gallium monophosphide (GaP), on the r2SCAN structure | G₀W₀@r2SCAN, plus r2SCAN's shift by spin-orbit coupling | theoretical direct band gap: 2.87 eV [experiment: smallest direct gap = 2.77 eV (298 K, spectroscopic ellipsometry)]
monocalcium gallate (CaGa₂O₄) (space group Pna2₁) | BLYP | electronic contribution to the dielectric constant: 3.47
calcium diiodide (CaI₂) (space group P3̄m1) | RPBE | theoretical direct band gap: 4.45 eV
Ge₃Sc₅ (space group P6₃/mcm) | MACE-MPA-0 (a learned potential that was trained on PBE), at its own relaxed structure and not DFT's | formation energy: -0.85 eV per atom
cerium monosilicide (CeSi) (space group Pnma) | vdW-DF3-opt2 | spin moment at the Ce site: 0.64 Bohr magnetons
cubic vanadium(II) oxide, on the r2SCAN+U structure | HSE06 hybrid DFT | theoretical VBM–CBM gap: 3.17 eV
danburite (B₂CaO₈Si₂) | revPBE | formation energy: -2.60 eV per atom
AsKSe₂ (space group Cc) | B3LYP | theoretical VBM–CBM gap: 2.72 eV
rutile MgF2 (space group P42/mnm) | r2SCAN+D4 | static k value: 5.1 [experiment: static permittivity = 5.5]
pyrite-type platinum diantimonide | BEEF-vdW | lattice parameter a: 6.613 Å [experiment: a = 6.44 Å (pyrite type)]
cobalt disulphide (CoS₂) (space group Pa3̄) | DFT (PBE) | spin moment at the Co site: 0.90 Bohr magnetons [experiment: ordered moment = 0.9 μB (pyrite type, for Co, neutron diffraction and NMR)]
ytterbium(III) phosphide (YbP) (space group Fm3̄m) | HSEsol | lattice parameter a: 5.570 Å [experiment: a = 5.555 Å (NaCl type)]